Simulation summary

| crystal | space group | system | method | result |
|---|---|---|---|---|
| tetragonal RuGa | P4/mmm, no. 123 | indium substitutional on gallium, under -1.5% of biaxial strain in the (001) plane, 12.5% In | DFT (PBEsol) | lattice constant a 2.946 Å; lattice constant c 3.103 Å; mean distance from the doped site to its 8 nearest neighbours 2.670 Å; change in volume per atom 2.167 % |
| orthorhombic In₂Ga₃Sb₅ | F222, no. 22 | - | DFT (r2SCAN) | lattice constant a 6.291 Å; lattice constant b 6.292 Å; lattice constant c 31.64 Å |
| orthorhombic CaAs₂ | Pnma, no. 62 | - | DFT (r2SCAN) | lattice constant a 6.952 Å; lattice constant b 3.776 Å; lattice constant c 10.58 Å; density 4.543 g/cm³; mean distance to the nearest neighbour 2.698 Å; shortest distance between two atoms 2.507 Å |
| PdGeS2Se | C2/m | O substituting for S (2-fold site), 1 in 12 | r2SCAN+rVV10 | lattice constant a 14.33 Å; lattice constant b 3.457 Å; lattice constant c 9.362 Å; mean distance from the doped site to its 2 nearest neighbours 1.803 Å; change in volume per atom -1.272 % |
| tetragonal Na₂CdTiO₄ | I4̄, no. 82 | phosphorus substitutional on oxygen, 1 in 16 | DFT (r2SCAN) | lattice constant a 5.216 Å; lattice constant c 9.139 Å; mean distance from the doped site to its nearest neighbour 2.396 Å; change in volume per atom 3.747 % |
| cubic Ba₆HfO₈ | Fm3̄m, no. 225 | strontium substitutional on barium, 1 in 12 | DFT (r2SCAN) | lattice constant a 10.71 Å; mean distance from the doped site to its 6 nearest neighbours 2.643 Å; change in volume per atom -1.277 % |
| cubic zinc(II) sulfide | - | gold substitutional on zinc, 12.5% Au | DFT (r2SCAN) | lattice constant a 5.420 Å; mean distance from the doped site to its 4 nearest neighbours 2.435 Å; change in volume per atom 1.705 % |
| rhombohedral GeBi₂Te₄ | R3̄m, no. 166 | zinc substitutional on bismuth, 1 in 8 | r2SCAN+rVV10 | lattice constant a 4.295 Å; lattice constant c 41.97 Å; mean distance from the doped site to its 6 nearest neighbours 3.298 Å; change in volume per atom -1.814 % |